First-principles data

S2Ta, nanosheet, in-plane εxx = εyy = +2%; PBEsol+SOC; workfunction: 5.99 eV
ZrHfSe2Te2, sheet; WC; workfunction: 4.90 eV
PbSe3Sn, nanosheet; rev-vdW-DF2 (remark: doubtful); workfunction: 5.96 eV
TiOCl, sheet; DFT-PBEsol; workfunction: 5.12 eV
ordered TiSTe0.75Se0.25, nanosheet; DFT (LDA); workfunction: 5.01 eV
ordered HfS0.75Te0.75Se0.5, nanosheet, in-plane εxx = εyy = -1%; DFT-PBE; workfunction: 4.97 eV
TaMoSe3Te, sheet, +1% biaxial strain in its plane; DFT-PBEsol (remark: doubtful); workfunction: 5.45 eV
STaTe3W, nanosheet; WC; workfunction: 5.00 eV
MoSe4Ta, nanosheet, in-plane εxx = εyy = -1.2%; PBE+rVV10L; workfunction: 5.41 eV
S2V, nanosheet, with the lattice vectors of WS2; DFT-PBE; workfunction: 5.90 eV
GeHgTe2, nanosheet; DFT-PBEsol (remark: doubtful); workfunction: 5.04 eV
CuO2Sn, nanosheet, uniaxial ΔL/L0 = +4.5% along the in-plane direction orthogonal to a shortest lattice vector; DFT-PBEsol (remark: doubtful); workfunction: 5.31 eV
Cl2Fe, nanosheet, with the lattice vectors of MgCl2; DFT-HSE06 (remark: doubtful: this k-mesh is coarse for a metal); workfunction: 5.61 eV
S6SnV2, nanosheet, with the lattice vectors of SnPt2S6; WC (remark: doubtful); workfunction: 6.02 eV
MoSnS4, sheet, on the lattice of VSnS4; BLYP; workfunction: 5.50 eV
NiO, nanosheet; DFT-PBEsol; workfunction: 4.94 eV
HfSTe, nanosheet; DFT (LDA); workfunction: 4.99 eV
ReS3SeW, nanosheet; r2SCAN+rVV10 (remark: doubtful); workfunction: 4.54 eV
SeTeV, nanosheet; DFT-PBE (remark: doubtful); workfunction: 4.91 eV
S3Se3VW2, nanosheet; DFT-PBE (remark: doubtful); workfunction: 5.60 eV
MoReSe4, nanosheet; DFT (LDA); workfunction: 4.60 eV
C, sheet, +0.8% biaxial strain in its plane; AM05 (remark: doubtful); workfunction: 4.51 eV
CoI2, nanosheet; DFT-PBEsol; workfunction: 4.46 eV
Nb3Se4, nanosheet; DFT-PBE; workfunction: 5.17 eV